{"formula": "RuIr₂Co", "sg": "C2/m, no. 12", "xc": "MACE-MPA-0 (machine-learned potential)", "lowest zone-centre optic mode frequency (negative when imaginary) [1/cm]": 106.2}
{"formula": "ordered In₀.₅Ga₀.₅Sb", "sg": "P3m1, no. 156", "xc": "PET-OMat-S (machine-learned potential)", "lowest zone-centre optic mode frequency (negative when imaginary) [1/cm]": 31.93}
{"formula": "CsYAg₈", "sg": "C2/m, no. 12", "xc": "PET-OMat-S (machine-learned potential)", "lowest zone-centre optic mode frequency (negative when imaginary) [1/cm]": 20.81}
{"formula": "HfNbN₂", "sg": "P6̄, no. 174", "xc": "PET-OMat-S (machine-learned potential)", "lowest zone-centre optic mode frequency (negative when imaginary) [1/cm]": 135.8}
{"formula": "HfMoS₅", "sg": "Pm, no. 6", "xc": "PET-OMAD-S (machine-learned potential)", "lowest zone-centre optic mode frequency (negative when imaginary) [1/cm]": -78.20}
{"formula": "MnBi₂Se₄", "case": "ultrathin sheet", "xc": "DFT (r2SCAN)", "lowest zone-centre optic mode frequency (negative when imaginary) [1/cm]": 28.12}
{"formula": "cubic Ag₂O", "sg": "Pn3̄m, no. 224", "case": "+1.6% (110) biaxial strain", "xc": "DFT (r2SCAN)", "lowest zone-centre optic mode frequency (negative when imaginary) [1/cm]": 43.58}
{"formula": "hcp Pd", "sg": "P6₃/mmc, no. 194", "xc": "DFT (r2SCAN)", "lowest zone-centre optic mode frequency (negative when imaginary) [1/cm]": 63.29}
{"formula": "LaNdO₃", "sg": "P3m1, no. 156", "xc": "SevenNet-l3i5 (machine-learned potential)", "lowest zone-centre optic mode frequency (negative when imaginary) [1/cm]": 98.36}
{"formula": "CaGa₂", "sg": "Fd3̄m, no. 227", "xc": "DFT-PBEsol", "lowest zone-centre optic mode frequency (negative when imaginary) [1/cm]": 96.36}
{"formula": "TiW", "sg": "Cmmm, no. 65", "case": "+1% (001) biaxial strain", "xc": "revPBE", "lowest zone-centre optic mode frequency (negative when imaginary) [1/cm]": 149.4}
{"formula": "PbZnTe₂", "sg": "P4̄m2, no. 115", "case": "with the lattice vectors of HgZnTe₂", "xc": "DFT-PBEsol", "lowest zone-centre optic mode frequency (negative when imaginary) [1/cm]": -38.67}
{"formula": "ordered InP₀.₅As₀.₅", "sg": "P4̄m2, no. 115", "case": "+2.25% (001) biaxial strain", "xc": "DFT-PBEsol", "lowest zone-centre optic mode frequency (negative when imaginary) [1/cm]": 58.33}
{"formula": "MgSnN₂", "sg": "R3m, no. 160", "xc": "PET-OMAD-S+D3(BJ) (machine-learned potential)", "lowest zone-centre optic mode frequency (negative when imaginary) [1/cm]": 120.4}
{"formula": "kappa-Co₃AlC", "xc": "SevenNet-l3i5 (machine-learned potential)", "lowest zone-centre optic mode frequency (negative when imaginary) [1/cm]": 108.2}
{"formula": "ScCuZn", "sg": "Cmcm, no. 63", "xc": "PET-OMat-S (machine-learned potential)", "lowest zone-centre optic mode frequency (negative when imaginary) [1/cm]": 77.96}